cinnabar (HgS) (No. 154), -0.75% axial strain in the [0001] direction
functional: evGW0@r²SCAN
computed bandgap: 2.50 eV
experimental value: unstrained HgS (red HgS, P3121): band gap = 2.1 eV

Cd3ZnS2Te2 (R3m)
functional: HSE
formation energy per atom: -0.67 eV per atom

Y3LuB4 (No. 8)
functional: SG4
average volume per atom: 17.4 A^3/atom

TiRu2Ge (No. 123)
functional: r²SCAN
polycrystalline shear modulus in the Voigt-Reuss-Hill approximation: 120.5 GPa
E_Hill: 310.4 GPa
single-crystal elastic constant C11: 380.9 GPa
single-crystal elastic constant C12: 191.3 GPa
single-crystal elastic constant C13: 161.4 GPa
single-crystal elastic constant C33: 404.7 GPa

CaIr2O6 (P-31m)
functional: MS-B86bl
remark: doubtful
formation energy per atom: -1.07 eV per atom

MgAg2SiS4 (No. 121)
functional: DFT-LDA
remark: doubtful
hole effective mass (harmonic mean over directions): 0.524 m₀

CoPt2Ni (P4/mmm)
functional: EAM (force field)
remark: without LO-TO splitting
highest phonon wavenumber at q = 0 (without LO–TO splitting): 245 cm⁻¹

Ga4Al2Sb3P3 (No. 156)
functional: r²SCAN
formation energy per atom: -0.29 eV per atom

La3YPd4O10 (No. 6)
functional: r²SCAN
mean interatomic distance between lanthanum and its 8 nearest neighbouring atoms: 2.546 Å
mean interatomic distance between yttrium and its 8 nearest neighbouring atoms: 2.463 Å

Co2NbSi2 (No. 139)
functional: DFT-LDA
formation energy per atom: -0.65 eV per atom

Ta2NbN3 (No. 190)
functional: HSE
computed bandgap: 0.00 eV

4H-SnS2, -1.2% axial strain in the [11-20] direction
functional: DFT-LDA
computed minimum direct band gap: 1.368 eV
experimental value: unstrained SnS2 (CdI2 type (C6), P-3m1): smallest direct gap = 2.88 eV (direct transition, optical absorption)

Hf2Ti3Mn (No. 166)
functional: r²SCAN
average volume per atom: 17.4 A^3/atom

K2SnZn2Te4 (No. 12)
functional: GGA-PBEsol
remark: doubtful
CBM effective mass: 0.43 m₀

Mg3BN3 (No. 123)
functional: r²SCAN
lowest Γ-point phonon frequency excluding acoustic modes (imaginary reported as negative): 153.4 cm⁻¹
average lattice thermal conductivity at 300 K: 17.02 W m-1 K-1
lattice thermal conductivity κ_⊥ (normal to c) at 300 K: 19.08 W m-1 K-1
average lattice thermal conductivity of the isotopically pure crystal at 300 K: 17.55 W m-1 K-1

NaAuCdSiS2Se2 (P1), on the lattice of NaAgCdSiS2Se2
functional: GGA-PBEsol
remark: without LO-TO splitting
highest phonon wavenumber at q = 0 (without LO–TO splitting): 518 cm⁻¹

SbAsTeSe2 (No. 8)
functional: rVV10
lowest Γ-point phonon frequency excluding acoustic modes (imaginary reported as negative): 21.06 cm⁻¹

CdZnSSe (Pmm2), +1.2% biaxial strain in the (001) plane
functional: Stillinger-Weber (force field)
average volume per atom: 24.0 A^3/atom

WAg2Cu (P4/mmm)
functional: EAM (force field)
bulk elastic modulus: 146 GPa

CuAgGeSeTe2 (No. 4)
functional: GGA-PBEsol
average volume per atom: 26.3 A^3/atom

Ga5PAs3Sb (No. 160)
functional: PET-OMat-S+D3(BJ) (machine-learned potential)
polycrystalline shear modulus in the Voigt-Reuss-Hill approximation: 37.80 GPa
E_Hill: 94.57 GPa
single-crystal elastic constant C11: 119.1 GPa
single-crystal elastic constant C12: 37.77 GPa
single-crystal elastic constant C13: 30.88 GPa
single-crystal elastic constant C33: 132.3 GPa

HfNbTi2N2 (No. 6)
functional: GGA-PBEsol
formation energy per atom: -1.31 eV per atom

ScIn2AlN4 (No. 65), -3% axial strain in the [001] direction
functional: GGA-PBEsol
computed bandgap: 1.05 eV

LaYPt2B2N2 (No. 99)
functional: DFT-LDA
formation energy per atom: -1.32 eV per atom